Simulation summary

With PBEsol, we obtain for As1 S1 Sc3 [Pnma, #62] a ρ<sub>calc</sub> of 4.35 g/cm^3, a decomposition energy ΔE<sub>d</sub> (compound minus competing phases) of 6 meV per atom and a density of states at the Fermi energy of 0.92 per eV per atom.

Calculations on ThIrH3 [P21/m] with r2SCAN yield a ρ<sub>calc</sub> of 12.52 g/cm^3, a decomposition energy ΔE<sub>d</sub> (compound minus competing phases) of -31 meV per atom, a cohesive energy per atom of 4.62 eV atom⁻¹ and a density of states at the Fermi energy of 0.29 per eV per atom.

With r2SCAN+rVV10, we obtain for F5 Pd1 Rb2 [P4/mmm, #123] a ρ<sub>calc</sub> of 4.15 g/cm^3, a decomposition energy ΔE<sub>d</sub> (compound minus competing phases) of 9 meV per atom and a cohesive energy per atom of 3.70 eV atom⁻¹.

With r2SCAN+rVV10, we obtain for Br2 Cl1 Rb3 [P4/mmm, #123] a ρ<sub>calc</sub> of 3.86 g/cm^3, a decomposition energy ΔE<sub>d</sub> (compound minus competing phases) of 5 meV per atom and a cohesive energy per atom of 3.21 eV atom⁻¹.

With r2SCAN, we obtain for C3 Nb1 Zr2 [P-3m1, #164] a ρ<sub>calc</sub> of 6.95 g/cm^3, a decomposition energy ΔE<sub>d</sub> (compound minus competing phases) of 4 meV per atom, a cohesive energy per atom of 7.67 eV atom⁻¹ and a density of states at the Fermi energy of 0.26 per eV per atom.

With r2SCAN+rVV10, we obtain for O3 Sm1 Tm1 [Pnma, #62] a ρ<sub>calc</sub> of 8.76 g/cm^3 and a decomposition energy ΔE<sub>d</sub> (compound minus competing phases) of 22 meV per atom.

With r2SCAN, we obtain for Hf4AlC2 [Cmcm] a ρ<sub>calc</sub> of 11.38 g/cm^3, a decomposition energy ΔE<sub>d</sub> (compound minus competing phases) of 69 meV per atom, a cohesive energy per atom of 7.06 eV atom⁻¹ and a density of states at the Fermi energy of 0.39 per eV per atom.

Calculations on C1 Fe9 Ga4 La1 [I4/mcm, #140] with r2SCAN yield a ρ<sub>calc</sub> of 7.49 g/cm^3, a decomposition energy ΔE<sub>d</sub> (compound minus competing phases) of 56 meV per atom, a cohesive energy per atom of 4.50 eV atom⁻¹ and a density of states at the Fermi energy of 0.59 per eV per atom.

With r2SCAN, we obtain for S2 Y1 [P2<sub>1</sub>/c, #14] a ρ<sub>calc</sub> of 4.19 g/cm^3, a decomposition energy ΔE<sub>d</sub> (compound minus competing phases) of 17 meV per atom and a cohesive energy per atom of 5.33 eV atom⁻¹. In the lab, S2 Y1 (phase not stated) shows a density of 4.35 g/cm³ (x-ray).

With r2SCAN+rVV10, we obtain for CuIn3As2Se2 [P-4m2] a ρ<sub>calc</sub> of 5.68 g/cm^3, a decomposition energy ΔE<sub>d</sub> (compound minus competing phases) of 8 meV per atom, a cohesive energy per atom of 3.39 eV atom⁻¹ and a density of states at the Fermi energy of 0.00 per eV per atom.

With r2SCAN+rVV10, we obtain for Li2SnSe3 [Cc] a ρ<sub>calc</sub> of 4.05 g/cm^3, a decomposition energy ΔE<sub>d</sub> (compound minus competing phases) of -7 meV per atom and a cohesive energy per atom of 3.42 eV atom⁻¹. As measured, Li2SnSe3 (monoclinic) has a density of 4.078 g/cm³ (single crystal, calculated from X-ray cell).

Calculations on Ge1 In1 O2 [R-3m, #166] with r2SCAN yield a ρ<sub>calc</sub> of 6.26 g/cm^3, a decomposition energy ΔE<sub>d</sub> (compound minus competing phases) of 277 meV per atom, a cohesive energy per atom of 4.21 eV atom⁻¹ and a density of states at the Fermi energy of 0.12 per eV per atom.

With r2SCAN+rVV10, we obtain for Al1 Ga1 O2 [R-3m, #166] a ρ<sub>calc</sub> of 5.22 g/cm^3, a decomposition energy ΔE<sub>d</sub> (compound minus competing phases) of 88 meV per atom, a cohesive energy per atom of 5.59 eV atom⁻¹ and a density of states at the Fermi energy of 0.01 per eV per atom.

Calculations on Pd4 Zn1 [R-3m, #166] with r2SCAN yield a ρ<sub>calc</sub> of 11.12 g/cm^3, a decomposition energy ΔE<sub>d</sub> (compound minus competing phases) of 77 meV per atom, a cohesive energy per atom of 3.78 eV atom⁻¹ and a density of states at the Fermi energy of 0.74 per eV per atom.

With r2SCAN, we obtain for Co2 Hf2 Zn1 [Immm, #71] a ρ<sub>calc</sub> of 11.63 g/cm^3, a decomposition energy ΔE<sub>d</sub> (compound minus competing phases) of 60 meV per atom, a cohesive energy per atom of 5.02 eV atom⁻¹ and a density of states at the Fermi energy of 0.49 per eV per atom.

Calculations on F4 Se1 [P2<sub>1</sub>2<sub>1</sub>2<sub>1</sub>, #19] with r2SCAN+rVV10 yield a ρ<sub>calc</sub> of 3.54 g/cm^3, a decomposition energy ΔE<sub>d</sub> (compound minus competing phases) of -143 meV per atom and a cohesive energy per atom of 3.08 eV atom⁻¹.